DFT results

With RPBE//r2SCAN+rVV10, we obtain for the reaction SiH2I2(g) → SiH2I* + I* (dissociative adsorption) at the two atoms of one dimer (bare Si and bare Si) on otherwise Cl-covered Si(001)-2×1 (2.36 nm² cell) (remark: not checked against measurements) a reactant adsorption energy (negative if bound) of -0.10 eV and a ΔE_rxn from the separated reactants to the product of -1.16 eV.
Calculations on the etch step (*O)SiCl3 + HF(g) → *OH + SiCl3F(g) (HF breaking the last Si-O back bond; once the site has reacted with 1 HCl) on α-quartz SiO2(0001) with 9.7 geminal silanols per nm² (1.44 nm² cell) with HSE06-D3(BJ)//r2SCAN+rVV10 with a CCSD(T) cluster correction (remark: not checked against measurements) yield an E_ads of the reactant (negative if bound) of -0.40 eV, a ΣE(isolated products) − ΣE(isolated reactants) of -0.39 eV, a reaction energy from separated reactants to adsorbed products of -0.87 eV and a desorption energy of the gas-phase product of 0.48 eV.